First-principles data

Task: estimate the LDA result for HgZn2S3 (space group R3m).
Answer: compression modulus 74 GPa

Task: estimate the HSE06 result for magnesium chromate (MgCrO4) (space group I41/amd).
Answer: computed E_gap 3.20 eV

Q: What does PBEsol give for KCaBiI6 (space group P312) (-0.8% biaxial strain in the (0001) plane)?
A: The cell volume per atom is 44.8 Å3/atom.

As measured, Sc2S3 (Fddd) has a formation enthalpy of -1171.5 kJ/mol (298 K).
Q: What does HSE06 give for scandium(III) sulfide (Sc2S3) (space group C2/c)?
A: The enthalpy of formation is -2.15 eV atom⁻¹.